First-principles data

Crystal & Space group & Case & Theory & Result \\
\hline
orthorhombic PaCrO$_5$ & Pbcm, #57 & - & r²SCAN & max. atomic moment 0.76 μB; saturation magnetization 0.00 T; min(E$_{non}$-FM) − E$_{FM}$ -2 meV per magnetic atom \\
Li3InV2O8 & P4332 & neutral O vacancy & r²SCAN & change in net spin moment caused by a single vacancy 0.00 μB \\